Calculated properties

formula; space group; method; result
KNa2BS3; Pmmn; r²SCAN+rVV10; "3p orbital population per K atom (occupied states) 6.0; band center ε_3p − E_VBM of occupied K states -13.71 eV; 2p orbital population per B atom (occupied states) 2.3; 3p orbital population per S atom (occupied states) 4.9; band center ε_3p − E_VBM of occupied S states -2.11 eV"
rhombohedral Ba3Pb2Cl10; R-3m; r²SCAN+rVV10; average electron effective mass 1.30 m_e
trigonal Ti4CAs2P; P-3m1; r2SCAN meta-GGA; electronic density of states at the Fermi level N(EF) 0.50 per eV per atom
Pt2VAl; P4/mmm; r2SCAN meta-GGA; "Pt-5d N(EF) per eV per Pt atom 0.23; V-3d N(EF) per eV per V atom 0.61; Al-3p N(EF) per eV per Al atom 0.11"
orthorhombic Ge4Se9; Pca21; r²SCAN+rVV10; "ratio of bulk to shear moduli (K/G) 1.44; longitudinal acoustic velocity 2.52 km/s; transverse sound velocity 1.51 km/s; mean acoustic wave velocity 1.67 km/s; θD 162 K; minimum lattice thermal conductivity κ_min 0.33 W/(m K)"
α-MnGa2S4; -; r2SCAN meta-GGA; formation enthalpy -0.9 eV per atom
SrNb2As2; I4/mmm; r2SCAN meta-GGA; avg. Im ε_inter for λ from 800 to 2500 nm 10
monoclinic K2AgF4; -; r2SCAN meta-GGA; "effective valence band density of states (300 K) 1.4e+21 per cm³; VB1–VB2 splitting in the spin channel of the VBM 0.00 eV; magnitude of the VBM offset between spin channels 0.44 eV"